{"compound": "reaction 11 Al3Ti(s) + Ti(CH3)2Cp2(g) → 12 TiC(s) + 33 Al(s) + 8 H2(g)", "method": "optB88-vdW//rev-vdW-DF2", "remark": "this method missed its lab check, putting depositions too far uphill", "electronic contribution to the reaction energy [eV]": -4.44, "reaction Gibbs energy at 200 °C with all gaseous species at partial pressures of 1 bar [eV]": -10.72, "reaction Gibbs energy at 300 °C with all gaseous species at partial pressures of 1 bar [eV]": -11.63, "reaction Gibbs energy at 400 °C with all gaseous species at partial pressures of 1 bar [eV]": -12.54}